DFT results

Formula; Symmetry; System; Functional; Average distance from each atom to its closest neighbor [angstrom]; Geometric slab thickness excluding atomic radii [angstrom]; Shortest interatomic distance d_min [angstrom]
RhCo3Ni2Al6 (001); C2/m; thickness t = 12.2 Å; PBEsol; 2.435; 10.39; 2.378